Calculated properties

GaSr2SbSe5 (Cmc21), T/K = 300; r2SCAN+rVV10; cubic anharmonic force as a percentage of the harmonic force at classical thermal displacements: 20; 100 × τ_4ph⁻¹/τ_total⁻¹ for heat-carrying modes: 11; 100 × κC/(κP + κC): 21
Ba2Ag2Se3 (C2/m); r2SCAN and r2SCAN+rVV10; low-frequency dielectric constant: 13.6
AlGa7As8 (F-43m), conduction electrons; HSE06 + SOC; S at carrier concentration 1e+18 cm⁻³ and T = 900 K: -409 uV/K; S at carrier concentration 1e+19 cm⁻³ and T = 900 K: -254 uV/K; S at carrier concentration 1e+20 cm⁻³ and T = 900 K: -179 uV/K
LaS2 (Pnma), at 300 K; r²SCAN; cubic anharmonic force as a percentage of the harmonic force at classical thermal displacements: 17; 100 × τ_4ph⁻¹/τ_total⁻¹ for heat-carrying modes: 5; 100 × κC/(κP + κC): 7
CdMg3O4 (Pmmm), T/K = 600; r²SCAN; grain-interior phonon thermal conductivity parallel to a at 100 nm grain size: 4.2 W/(m K); single-grain lattice thermal conductivity κl (b axis, 100 nm grain): 3.0 W/(m K); lattice contribution to the thermal conductivity along c within one grain of size 100 nm: 2.4 W/(m K)
hexagonal elpasolite AlNaCs2F6, T/K = 300; r²SCAN; frequency at which the normalised accumulated lattice thermal conductivity reaches 50%: 36 cm⁻¹; frequency at which the normalised accumulated lattice thermal conductivity reaches 90%: 91 cm⁻¹
ScAl3N4 (Cm), Sc 2p3/2 core level; HSE06; core-level binding energy referenced to the VBM: 396.51 eV
V2BiLaO8 (I-4m2); r²SCAN; E_form: -2.69 eV atom⁻¹
Ca3GeO (Pnma), at 600 K; r²SCAN; ω at 50% κph accumulation (100 nm grains): 107 cm⁻¹; ω at 90% κph accumulation (100 nm grains): 305 cm⁻¹
SnHf3Sr4O12 (P-1); r²SCAN; E_form: -3.37 eV atom⁻¹
CoMo2B2 (Immm); r²SCAN; root mean square electron velocity on the Fermi surface: 0.36 ×10⁶ m/s; logarithmic average phonon frequency ω_log: 32 meV; root-mean-square phonon energy ħω_2 weighted by electron–phonon coupling: 39 meV; λ⟨ω²⟩: 540 meV²; energy below which phonons contribute 50% of the EPC constant λ: 27 meV; high-energy cut-off of the phonon spectrum: 84 meV
ZnCu2SiTe2S2 (C2), conduction electrons; HSE06 + SOC; S at carrier concentration 1e+18 cm⁻³ and T = 900 K: -564 uV/K; S at carrier concentration 1e+19 cm⁻³ and T = 900 K: -369 uV/K; S at carrier concentration 1e+20 cm⁻³ and T = 900 K: -197 uV/K; S at carrier concentration 1e+21 cm⁻³ and T = 900 K: -91 uV/K
BeCdSn2As4 (I-4), at 600 K; r2SCAN+rVV10; lattice heat conductivity: 5.2 W/(m K); monoisotopic lattice thermal conductivity: 5.3 W/(m K); κL at 100 nm grain size: 2.8 W/(m K); lattice heat diffusivity: 3.2 mm²/s; heat capacity at constant volume (Cv): 1.63 MJ/(m³ K); heat-capacity-weighted phonon–phonon linewidth in per cent of frequency: 1.7
cubic promethium(III) oxide; r²SCAN; dimensionless Fröhlich coupling strength for electrons: 1.92; electron polaron stabilization energy: 131 meV; polaronic electron mass: 0.78 mₑ; average LO phonon energy: 67 meV
Heusler SnMnNi2 (Fm-3m); r²SCAN; dω_max/dP: 3.1 cm-1/GPa; −∂ln ν/∂ln V for the topmost phonon mode: 2.15; minimum mode Grüneisen parameter for frequencies at or above 50 cm-1: 1.94; incompressibility: 152 GPa
monoclinic potassium holmium double tungstate, T/K = 300; r²SCAN; grain-interior phonon thermal conductivity parallel to a at 100 nm grain size: 2.0 W/(m K); single-grain lattice thermal conductivity κl (b axis, 100 nm grain): 1.5 W/(m K); lattice contribution to the thermal conductivity along c within one grain of size 100 nm: 2.8 W/(m K)
Mg3CaO4 (Pmmm), hole carriers; HSE06 + SOC; S at carrier concentration 1e+18 cm⁻³ and T = 600 K: 736 uV/K; S at carrier concentration 1e+19 cm⁻³ and T = 600 K: 538 uV/K; S at carrier concentration 1e+20 cm⁻³ and T = 600 K: 342 uV/K; S at carrier concentration 1e+21 cm⁻³ and T = 600 K: 169 uV/K
Mg2SiO4 (magnesium orthosilicate) (Cmc21); r²SCAN; vibrational contribution to the free energy at 50 K: 85 meV atom⁻¹; vibrational contribution to the free energy at 100 K: 85 meV atom⁻¹; vibrational contribution to the free energy at 200 K: 81 meV atom⁻¹; vibrational contribution to the free energy at 298 K: 71 meV atom⁻¹; vibrational contribution to the free energy at 600 K: 9 meV atom⁻¹; vibrational contribution to the free energy at 1000 K: -127 meV atom⁻¹
MnZn2MgS4 (I-42m); HSE06; high-frequency relative permittivity: 4.71; refractive index n: 2.17; optical birefringence: 0.005; reflectivity below the band gap: 0.136; αe: 22.1 Å³ per formula unit
Rb3PbCl5 (Pnma); HSE06; high-frequency relative permittivity: 2.85; refractive index n: 1.69; optical birefringence: 0.007; reflectivity below the band gap: 0.066; αe: 25.2 Å³ per formula unit
Bi2Ba4O9 (P-1); r2SCAN + SOC (remark: The undoped crystal's own electrons and holes change the coefficient by 10 μV/K or more up to 10¹⁸ per cm³ at 900 K, and the second set's often at heavier doping and lower temperature too. Those values hang on the gap, and on giving electrons and holes the same relaxation time. r2SCAN usually makes a gap too narrow. HSE06 gives these bands a gap of 2.25 eV; The holes are so heavy that they may hop rather than move in bands, which the calculation assumes); thermopower of the undoped material at 900 K assuming DOS-proportional scattering: -778 uV/K
VTiMnSe4 (Cm); r2SCAN+U and PBEsol+U; frequency of the highest polar LO mode: 315 cm⁻¹
AgPd3Sr2 (R-3m); r²SCAN; TCR at 300 K: 0.35 % per K; ρ(77 K): 2.6 μΩ cm; lowest 8 nm nanowire resistivity among the three axes at 300 K: 27 μΩ cm; current-weighted MFP at 300 K: 16 nm; Drude lifetime τD at T = 300 K: 25 fs; carrier thermal conductivity at 300 K according to the Wiedemann–Franz law: 58 W/(m K)
ZnBaSi3O8 (P-1); r²SCAN; highest phonon frequency ω_max: 1178 cm⁻¹; highest LO phonon frequency at Γ: 1178 cm⁻¹; phonon band center: 469 cm⁻¹; equivalent Debye temperature for the first phonon frequency moment: 899 K; width of the widest forbidden frequency range between phonon bands: 132 cm⁻¹; vibrational energy at 0 K: 87.2 meV atom⁻¹
HgMg3Te4 (P-43m), hole carriers; r2SCAN + SOC; S at carrier concentration 1e+18 cm⁻³ and T = 600 K: 623 uV/K; S at carrier concentration 1e+19 cm⁻³ and T = 600 K: 425 uV/K; S at carrier concentration 1e+20 cm⁻³ and T = 600 K: 234 uV/K; S at carrier concentration 1e+21 cm⁻³ and T = 600 K: 91 uV/K
LiCa2C3H (P4/mbm), conduction electrons; HSE06 + SOC; S at carrier concentration 1e+18 cm⁻³ and T = 900 K: -701 uV/K; S at carrier concentration 1e+19 cm⁻³ and T = 900 K: -503 uV/K; S at carrier concentration 1e+20 cm⁻³ and T = 900 K: -307 uV/K; S at carrier concentration 1e+21 cm⁻³ and T = 900 K: -131 uV/K
anatase-type tantalum oxynitride; r²SCAN; highest linear electro-optical (Pockels) coefficient: 8.82 pm/V; max. electro-optic FOM (n³r): 153 pm/V; highest n³r normalized by the relative permittivity in the field direction: 5.25 pm/V
Ag2SiSe3 (P21/c), conduction electrons; HSE06 + SOC; maximum PF/τ at 900 K with a Seebeck coefficient of at least 100 μV/K in magnitude: 8.9 ×10¹⁰ W/(m K² s)
V2OF4 (C2/c); r2SCAN+U; rms displacement of V along the a axis at 298 K: 0.073 angstrom; rms vibrational amplitude of V in the b direction at 298 K: 0.075 angstrom; V c-axis RMS displacement at 298 K: 0.071 angstrom; rms displacement of O along the a axis at 298 K: 0.078 angstrom; rms vibrational amplitude of O in the b direction at 298 K: 0.095 angstrom; O c-axis RMS displacement at 298 K: 0.098 angstrom
CdLaCsTe3 (Cmcm); r2SCAN + SOC; intrinsic conductivity normalised by the relaxation time τ at 900 K: 3.8e-05 ×10¹⁸ per Ω m s
NdTlSe2 (R-3m), conduction electrons; HSE06; S at carrier concentration 1e+18 cm⁻³ and T = 900 K: -735 uV/K; S at carrier concentration 1e+19 cm⁻³ and T = 900 K: -537 uV/K; S at carrier concentration 1e+20 cm⁻³ and T = 900 K: -340 uV/K; S at carrier concentration 1e+21 cm⁻³ and T = 900 K: -151 uV/K
ZnBe3O4 (I-42m); r²SCAN; energy above the ground-state hull: 83 meV atom⁻¹; cohesive energy: 5.59 eV atom⁻¹; density: 4.10 g/cm³